Cu3In2GaSe6 (C2), Ni on Cu's site by the study of a defect (r2SCAN, along one configuration coordinate) → RT width of the acceptor PL band 0.15 eV
8-MnP4 (C2/c), Cr on Mn's site by the study of a defect (r2SCAN, along one configuration coordinate) → RT width of the acceptor PL band 0.15 eV